Calculations on CoSbSe2S in Pnma with r2SCAN+rVV10 yield a magnetic moment of 0.00 μB per atom. With r²SCAN, we obtain for hexagonal intermetallic Sc3Ni2CuAl3 in #189 a magnetic moment of 0.00 μB per atom. With r²SCAN, we obtain for monoclinic cesium manganese oxide (Cs5Mn2O6) in #12 a magnetic moment of 0.00 μB per atom. With r²SCAN, we obtain for δ-TiH2 in #225 (remark: the magnetic order is undecided) a magnetic moment of 0.07 μB per atom. With r²SCAN, we obtain for hexagonal potassium gallium germanide (KGaGe) in #187 a magnetic moment of 0.00 μB per atom. Calculations on Sr3Ga2F8 in I4/mmm with r2SCAN+rVV10 yield a magnetic moment of 0.00 μB per atom. Calculations on rhombohedral yttrium zirconium nitride (YZrN2) in #166 with r²SCAN yield a magnetic moment of 0.00 μB per atom. With r²SCAN, we obtain for orthorhombic cobalt beryllium carbide (CoBe4C) in #63 (remark: the magnetic order is undecided) a magnetic moment of 0.15 μB per atom. With r²SCAN, we obtain for trigonal Al4O3(BO3)2 in #165 a magnetic moment of 0.00 μB per atom. Experiment gives MnNiSb (F-43m) a saturation moment per atom of 1.33 μB (C1_b half-Heusler). With r²SCAN, we obtain for C1b MnNiSb a magnetic moment of 1.35 μB per atom. Calculations on monoclinic Fe3(PO4)2 in #14 with HSE06 yield a magnetic moment of 0.00 μB per atom. Calculations on TiTaN2 in P63/mmc with r²SCAN yield a magnetic moment of 0.11 μB per atom. Calculations on triclinic NaGdTiGeO6 in #2 with r2SCAN+U yield a magnetic moment of 0.00 μB per atom. With HSEsol, we obtain for orthorhombic intermetallic CsLi2Bi in #59 a magnetic moment of 0.00 μB per atom. Calculations on monoclinic CsHgSbTe3 in #11 with r2SCAN+rVV10 yield a magnetic moment of 0.00 μB per atom. With r²SCAN, we obtain for ThOF2 in P21/m a magnetic moment of 0.00 μB per atom. With r²SCAN, we obtain for hexagonal lithium manganese cobalt phosphide (LiMn3Co3P4) in #187 a magnetic moment of 0.00 μB per atom. With r²SCAN, we obtain for monoclinic intermetallic NbFe4Al5 in #12 a magnetic moment of 0.00 μB per atom. With r2SCAN+U, we obtain for monoclinic lithium nickel fluoride (Li2NiF5) in #12 a magnetic moment of 0.00 μB per atom. Calculations on hexagonal AlH3TeO6 in #173 with r2SCAN+rVV10 yield a magnetic moment of 0.00 μB per atom. Calculations on tetragonal calcium nickel silicide (CaNiSi3) in #107 with r²SCAN yield a magnetic moment of 0.00 μB per atom. Calculations on monoclinic thallium lutetium chloride (Tl2LuCl5) in #11 with r2SCAN+rVV10 yield a magnetic moment of 0.00 μB per atom. With HSE06+D3, we obtain for monoclinic AuSCl in #11 a magnetic moment of 0.00 μB per atom. Calculations on Zr3Ta2Si3C in P63/mcm with r²SCAN yield a magnetic moment of 0.00 μB per atom.